Computed values

tin silicide (Sn3Si) (R3m) was studied in GGA-PBE, where its DOS within ~0.2 eV of E_F equals 0.084 states/eV per atom.
Within r²SCAN, Pt2Si3C3Sn2 (P3m1) (-1.2% biaxial strain in the (11-20) plane) is found to have a DOS within ~0.2 eV of E_F of 0.235 states/eV per atom.